Calculated properties

compound & space group & case & functional & remark & result \\
\hline
Sr3PdSn3Bi2 & P31m & - & r2SCAN & - & unit cell dimension a 8.261 Å; unit-cell edge length c 4.605 Å \\
tetragonal InGa₂Al₂N₅ & #107 & - & r²SCAN+SOC & - & directional harmonic mean hole mass ⟨1/mh*⟩⁻¹ 0.492 m_e \\
monoclinic MgCd₂HgTe₄ & #6 & Ag-on-Mg substitution (Ag_Mg), 1/4 substitution & PBEsol & doubtful & substitutional energy 2.03 eV \\
GeSe & - & sheet & TASK & doubtful & ionisation energy 5.87 eV \\